Computed values

formula, case, theory, remark, electron affinity (EA) [eV]
Ga₂In₂SeTe₅, ultrathin sheet, PW91, doubtful, 3.75
GeBiSbSe₄, ultrathin sheet, r2SCAN, doubtful, 5.67
Bi₂Te₃, "ultrathin sheet, +1.5% equibiaxial in-plane strain", HSE06+D4, -, 4.62
BiSbSTe₂, ultrathin sheet, PBE, doubtful, 4.14
Li₄OI₂, "ultrathin sheet, +2.25% equibiaxial in-plane strain", PBEsol, -, 1.66
Sb2OS2, sheet, PBEsol+D3, -, 3.52
WMoSe₄, ultrathin sheet, SCAN, -, 3.75
HfSSe, ultrathin sheet, PBEsol, -, 5.21
PbSe, "ultrathin sheet, uniaxially strained in-plane by -0.5%, normal to a shortest lattice vector", LDA, -, 3.50
CaI₂, ultrathin sheet, PBEsol, -, 2.93
CrCl₃, "ultrathin sheet, with the lattice vectors of CrBr₃", PBE, -, 5.44
GeBiSbTe₄, ultrathin sheet, HSE06, doubtful, 4.33
Hf₂Zr₃S₁₀, ultrathin sheet, HSE06@PBE, -, 4.79
W₂MoS₆, "ultrathin sheet, -0.5% equibiaxial in-plane strain", PBEsol, -, 3.89
ZnGeI₆, ultrathin sheet, LDA, -, 5.81
SbP, "ultrathin sheet, +1.5% equibiaxial in-plane strain", PBE, doubtful, 4.00